DFT results

| crystal | symmetry | system | theory | result | expt. |
|---|---|---|---|---|---|
| Ba2SnB2S6 | P-3 | - | r2SCAN | density 3.63 g cm⁻³; signed distance to the hull of all other phases (positive above) 116 meV per atom; cohesive energy of the solid 4.58 eV atom⁻¹ | - |
| Na3MnThCl9 | P321 | - | r²SCAN+U+rVV10 | density 3.02 g cm⁻³; signed distance to the hull of all other phases (positive above) 29 meV per atom | - |
| CoBrCl | I212121 | - | r²SCAN+U | density 3.36 g cm⁻³; signed distance to the hull of all other phases (positive above) 36 meV per atom | - |
| hexagonal NaLaS2 | P63/mmc | - | r²SCAN+rVV10 | density 3.64 g cm⁻³; signed distance to the hull of all other phases (positive above) 35 meV per atom; cohesive energy of the solid 4.98 eV atom⁻¹ | - |
| Li5CoNi2Si4 | P-3m1 | - | r2SCAN | density 3.87 g cm⁻³; signed distance to the hull of all other phases (positive above) 28 meV per atom; cohesive energy of the solid 3.76 eV atom⁻¹; density of states at the Fermi energy 0.27 per eV per atom | - |
| monoclinic TaOCl2 | C2/m | - | r²SCAN+rVV10 | density 5.59 g cm⁻³; signed distance to the hull of all other phases (positive above) -10 meV per atom; cohesive energy of the solid 5.61 eV atom⁻¹ | - |
| orthorhombic ordered Cs0.75Li0.25Sn | Cmc21 | - | r2SCAN | density 3.98 g cm⁻³; signed distance to the hull of all other phases (positive above) 24 meV per atom; cohesive energy of the solid 2.48 eV atom⁻¹ | - |
| orthorhombic K2ZnO2 | Ibam | - | r2SCAN | density 3.49 g cm⁻³; signed distance to the hull of all other phases (positive above) -18 meV per atom; cohesive energy of the solid 3.25 eV atom⁻¹ | density = 3.36 g/cm³ (single crystal, directly measured, not X-ray) |
| orthorhombic EuI2 | Pnma | - | r2SCAN | density 5.30 g cm⁻³; signed distance to the hull of all other phases (positive above) -270 meV per atom; cohesive energy of the solid 3.43 eV atom⁻¹ | EuI2 (monoclinic, P21/c): density = 5.5 g/cm³ (298 K) |
| hexagonal RbNbCl3 | P-6m2 | - | r²SCAN+rVV10 | density 3.70 g cm⁻³; signed distance to the hull of all other phases (positive above) 131 meV per atom; cohesive energy of the solid 4.04 eV atom⁻¹ | - |
| orthorhombic Li2SrTiSe4 | Fddd | without spin polarization | PBE | density 3.80 g cm⁻³; cohesive energy of the solid 3.94 eV atom⁻¹ | - |
| orthorhombic LiScSiO4 | Pnma | - | r2SCAN | density 3.20 g cm⁻³; signed distance to the hull of all other phases (positive above) -15 meV per atom; cohesive energy of the solid 6.30 eV atom⁻¹ | - |
| hexagonal KCuTe | P63/mmc | - | r²SCAN+rVV10 | density 4.56 g cm⁻³; signed distance to the hull of all other phases (positive above) 2 meV per atom; cohesive energy of the solid 3.21 eV atom⁻¹ | - |
| Pr2Fe3B12 | Pmm2 | - | PBE | density 5.83 g cm⁻³; signed distance to the hull of all other phases (positive above) 175 meV per atom; density of states at the Fermi energy 0.40 per eV per atom | - |
| monoclinic Ag7Tl3Te4 | Pm | - | PBE | density 8.29 g cm⁻³; cohesive energy of the solid 2.46 eV atom⁻¹; density of states at the Fermi energy 0.04 per eV per atom | - |
| cubic SbOCl3 | I-43m | - | r²SCAN+D4 | density 3.45 g cm⁻³ | - |